DFT results

formula & space group & system & functional & median speed of the phonons responsible for heat conduction along the hardest heat-flow direction [km/s] & median lifetime of phonons carrying heat along the worst-conducting direction [ps] \\
\hline
rhombohedral CrP2S6 & No. 146 & calculated at 300 K & r2SCAN+rVV10 & 1.6 & 30 \\
hexagonal LaBr3 & - & calculated at 300 K & r2SCAN+rVV10 & 1.3 & 7.1 \\